Computed values

| crystal | symmetry | system | method | remark | result |
|---|---|---|---|---|---|
| SiO2 on Si3N4 | - | mean line of the regular Si atoms inside the amorphous Si3N4 in a stack | PBEsol on HSE06 geometries | one small model of the interface; the frozen core made Si's shifts 12% too large in test molecules | RMS deviation of per-atom initial-state Si 2p shifts from their mean 0.30 eV |
| wurtzite AlN | P63mc | O on N's site, charge 0, spin 1/2, about Cs symmetry, nucleus: Al with 4 N at 1.87 to 1.91 Å, 3.11 Å from the atom with the most spin, mean of 2 alike | r²SCAN on HSE06 geometries | this charge is never the stable one | quadrupole coupling constant C_Q(²⁷Al) 1.93 MHz; spin density integrated over the atom's Voronoi cell 0.011 electrons |